First-principles data

formula, symmetry, method, largest spin magnetic moment in an atom-centered sphere [Bohr magnetons]
ZrHg, P4/mmm, r2SCAN, 0.50